Task: estimate the r2SCAN result for rutile vanadium dioxide [P4_2/mnm] (under +4.5% shear between [001] and [100]).
Answer: magnetization M 0.33 Bohr magnetons per atom

Task: estimate the r2SCAN result for CsNa2SbSe4 [I-42m] (+1.6% uniaxial strain along [100]).
Answer: harmonic mean of the directional hole effective masses 1.681 m₀, energy difference ΔE with respect to the unstrained lattice 0.680 meV atom⁻¹ and uniaxial stress (+ tensile, − compressive) 0.459 GPa

Q: What does r2SCAN give for Na4GaCl5 [C2/m]?
A: The electron effective mass m* is 1.45 m₀.

Task: estimate the r2SCAN+rVV10 result for manganese selenide [P-3m1] (biaxial ε_∥ = -1%, (0001) plane).
Answer: out-of-plane strain ε_⊥ for the (0001) orientation 1.351 %

Q: What does HSE06 give for A15 Mo3Ge?
A: The mean atomic volume is 14.8 Å^3/atom.

Q: What does LDA give for IrCoSi [P4/nmm]?
A: The average DOS within approximately ±0.2 eV of the Fermi level is 1.153 states/eV per atom.

Task: estimate the HSE06 result for HgBi2O4 [C2/m].
Answer: mean atomic volume 19.6 Å^3/atom

Task: estimate the PBEsol result for VRhCoPt [Pmmm].
Answer: formation energy per atom -0.38 eV per atom

Q: What does PET-OMat-S (machine-learned potential) give for Ir4NiCu [P3m1]?
A: The incompressibility is 262 GPa.

Task: estimate the PET-OMat-S (machine-learned potential) result for baddeleyite-type titanium dioxide (+3% axial strain along [010] at fixed cross-section).
Answer: energy difference ΔE with respect to the unstrained lattice 7.688 meV atom⁻¹ and uniaxial stress (+ tensile, − compressive) 7.481 GPa

Q: What does HLE16 give for Li2BaSiO4 [I-42m] (on the lattice of Li2BaGeO4)?
A: The harmonic mean of the directional hole effective masses is 1.807 m₀.

Task: estimate the LDA result for cesium hydride [Pm-3m].
Answer: average ε_∞ 4.216, static refractive index n(0) averaged over directions 2.053 and birefringence Δn (n_e − n_o) 0.000
As measured, CsH (Fm-3m) has a refractive index of 1.28 (at 589 nm).